DFT results

Q: What does r2SCAN+rVV10 give for monoclinic Cl12I8Sn3 in No. 5?
A: The theoretical energy band gap is 1.18 eV.

Q: What does DFT (r2SCAN) give for trigonal Ge2H6IrMg6 in No. 164?
A: The theoretical energy band gap is 0.00 eV.